Simulation summary

baddeleyite-type HfO₂, In–F defect pair (In_Hf–F_O), charge +1, spin 1/2, on the O site with 3 Hf at a mean 2.08 Å, about C1 symmetry, nucleus: In with 6 O at 2.09 to 2.31 Å and 1 F at 2.38 Å, part of the defect, 2.2 Å from the atom with the most spin / HSE06 (remark: the isotropic part lacks core polarization) / smallest-magnitude principal component of the indium-115 hyperfine interaction: -79.3 MHz / indium-115 hyperfine tensor eigenvalue with the second-largest absolute value: -82.1 MHz / principal ¹¹⁵In hyperfine coupling constant of largest magnitude: -85.4 MHz
beta-Ga2O3 (C2/m), In on Ga's site next to S on O's site, charge +1, spin 1/2, on the O site with 3 Ga at a mean 1.91 Å and the Ga site with 6 O at a mean 2.00 Å, about C1 symmetry, nucleus: In with 5 O at 2.06 to 2.18 Å and 1 S at 2.53 Å, part of the defect, 2.53 Å from the atom with the most spin / HSE06 (remark: this charge is never the stable one; the isotropic part lacks core polarization) / smallest-magnitude principal component of the indium-115 hyperfine interaction: 41.9 MHz / indium-115 hyperfine tensor eigenvalue with the second-largest absolute value: 43.8 MHz / principal ¹¹⁵In hyperfine coupling constant of largest magnitude: 112 MHz